Computed values

Nb2O5-La2O3 glass (molar ratio 71:29)
functional: r2SCAN+rVV10
remark: a learned potential made the glass; this method failed its lab check; its conductivities tend to be low
Allen-Feldman thermal conductivity at 600 K: 0.868 W/m·K

Se58Si27Sb8As7 glass
functional: r2SCAN+rVV10
remark: a learned potential made the glass
constant-volume specific heat (harmonic approximation, 500 K): 0.351 kJ/(kg K)
constant-volume specific heat (harmonic approximation, 600 K): 0.355 kJ/(kg K)

glassy Ni68Si27Ta5
functional: r²SCAN
remark: a learned potential made the glass
specific electrical resistance at 300 K (Kubo-Greenwood): 149 uOhm cm

Te86Sb14 glass
functional: r2SCAN+rVV10
remark: a learned potential made the glass
density ρ: 5.826 g/cm³
E: 19.543 GPa
average coordination number: 2.415
average distance between bonded atoms: 2.878 Å
ΔEf: 0.085 eV per atom

Al2O3-Sc2O3-SiO2 glass (molar ratio 48.3:18.3:33.3)
functional: r2SCAN+rVV10
remark: a learned potential made the glass
constant-volume specific heat (harmonic approximation, 100 K): 0.236 kJ/(kg K)
constant-volume specific heat (harmonic approximation, 150 K): 0.400 kJ/(kg K)
constant-volume specific heat (harmonic approximation, 200 K): 0.541 kJ/(kg K)
constant-volume specific heat (harmonic approximation, 250 K): 0.655 kJ/(kg K)
constant-volume specific heat (harmonic approximation, 300 K): 0.745 kJ/(kg K)
constant-volume specific heat (harmonic approximation, 400 K): 0.872 kJ/(kg K)

SiO2-Al2O3-P2O5-Y2O3 glass (molar ratio 79.5:7.2:7.2:6)
functional: r2SCAN+rVV10
remark: a learned potential made the glass
density ρ: 2.61 g/cm³

Al2O3-La2O3-Y2O3-HfO2 glass (molar ratio 38:27.8:19.4:14.8)
functional: r2SCAN+rVV10
remark: a learned potential made the glass
minimum thermal conductivity κ_min at 300 K from the Cahill model: 0.94 W/m·K
κ_min (Cahill-Pohl, high-T limit): 1.1 W/m·K
compressional wave velocity: 5.32 km/s
transverse speed of sound: 2.79 km/s

amorphous Si60B40 at 2.215 g/cm³
functional: r2SCAN+rVV10
remark: a learned potential made the glass; this method failed its lab check; its conductivities tend to be low
Allen-Feldman thermal conductivity at 100 K: 0.406 W/m·K
Allen-Feldman thermal conductivity at 150 K: 0.553 W/m·K
Allen-Feldman thermal conductivity at 200 K: 0.639 W/m·K
Allen-Feldman thermal conductivity at 250 K: 0.691 W/m·K
Allen-Feldman thermal conductivity at 400 K: 0.761 W/m·K
Allen-Feldman thermal conductivity at 500 K: 0.780 W/m·K

Hf0.53Zr0.26Al0.13Ba0.08O1.17N0.46 glass
functional: r2SCAN+rVV10
remark: a learned potential made the glass; this method failed its lab check; its conductivities tend to be low
Allen-Feldman thermal conductivity at 600 K: 0.900 W/m·K

Al2O3-GeO2-B2O3 glass (23 mol% GeO2 and 8.8 mol% B2O3, balance Al2O3)
functional: r2SCAN+rVV10
remark: a learned potential made the glass
density ρ: 3.41 g/cm³

Al2O3-Ta2O5-HfO2 glass (molar ratio 40.5:24.8:34.7)
functional: r2SCAN+rVV10
remark: a learned potential made the glass
density ρ: 6.369 g/cm³
E: 129.653 GPa
⟨CN_cation⟩: 5.215
average distance between bonded atoms: 1.931 Å
ΔEf: -3.247 eV per atom

O71.43Ta28.57 glass, Zn interstitial defect (Zn_i), site average, EF = 0 at the VBM, chemical potential of Zn set to hcp bulk
functional: r²SCAN
remark: the same calculation in HSE06 failed its lab check; a learned potential made the glass
formation energy E^f[X^q] at q = +2: -5.54 eV
formation energy E^f[X^q] at q = +1: -1.89 eV
formation energy E^f[X^q] at q = 0: 1.30 eV

amorphous Si15Ge6Se54Te25
functional: r2SCAN+rVV10
remark: a learned potential made the glass
Born effective charge averaged over Ge atoms: 2.37 e
Born effective charge averaged over Se atoms: -1.14 e
Born effective charge averaged over Si atoms: 2.39 e
Born effective charge averaged over Te atoms: 0.46 e

glassy Co73B21Mo6
functional: r²SCAN
remark: a learned potential made the glass
density ρ: 8.50 g/cm³

HfO2-doped Ga2O3 glass (11.3 mol% HfO2)
functional: r2SCAN+rVV10
remark: a learned potential made the glass
density ρ: 5.63 g/cm³

N36Si64 glass (2.362 g/cc)
functional: r2SCAN+rVV10
remark: a learned potential made the glass
constant-volume specific heat (harmonic approximation, 100 K): 0.226 kJ/(kg K)
constant-volume specific heat (harmonic approximation, 150 K): 0.393 kJ/(kg K)
constant-volume specific heat (harmonic approximation, 200 K): 0.531 kJ/(kg K)
constant-volume specific heat (harmonic approximation, 250 K): 0.640 kJ/(kg K)
constant-volume specific heat (harmonic approximation, 300 K): 0.725 kJ/(kg K)
constant-volume specific heat (harmonic approximation, 400 K): 0.842 kJ/(kg K)

Al0.8B0.2O1.23N0.18 glass
functional: r²SCAN
remark: a learned potential made the glass
dielectric constant κ (static): 7.990

HfO2-TiO2-Al2O3-ZrO2 glass (molar ratio 74.3:14.7:4.7:6.3)
functional: r2SCAN+rVV10
remark: a learned potential made the glass
minimum thermal conductivity κ_min at 300 K from the Cahill model: 0.98 W/m·K
κ_min (Cahill-Pohl, high-T limit): 1.1 W/m·K
compressional wave velocity: 5.08 km/s
transverse speed of sound: 2.68 km/s

Al2O3-P2O5-B2O3 glass (molar ratio 52:27:21)
functional: r2SCAN+rVV10
remark: a learned potential made the glass; this method failed its lab check; its conductivities tend to be low
Allen-Feldman thermal conductivity at 600 K: 1.00 W/m·K

PbO/SiO2-doped HfO2 glass (12 mol% PbO and 5 mol% SiO2)
functional: r2SCAN+rVV10
remark: a learned potential made the glass
Born effective charge averaged over Hf atoms: 4.94 e
Born effective charge averaged over O atoms: -2.48 e
Born effective charge averaged over Pb atoms: 3.16 e
Born effective charge averaged over Si atoms: 3.63 e

Se78Ge11Sb11 glass
functional: r2SCAN with HSE06's shift
remark: a learned potential made the glass
real part of the refractive index at 1550 nm: 2.794

Hf0.8Al0.15Zr0.05O1.24N0.46 glass
functional: r2SCAN+rVV10
remark: a learned potential made the glass; this method failed its lab check; its conductivities tend to be low
diffuson thermal conductivity (Allen-Feldman) at 300 K: 0.817 W/m·K
thermal diffusivity coefficient at 300 K: 0.327 mm²/s

Si0.19C0.73H0.08 glass (2.901 g/cc)
functional: r2SCAN+rVV10
remark: a learned potential made the glass
E: 361.572 GPa
average coordination number: 3.715
average distance between bonded atoms: 1.690 Å
ΔEf: 0.499 eV per atom
pressure: 11.808 GPa

ZnO-In2O3-SnO2-HfO2 glass (molar ratio 32:14.3:28.6:25.1)
functional: r2SCAN with HSE06's shift
remark: a learned potential made the glass
real part of the refractive index at 633 nm: 2.055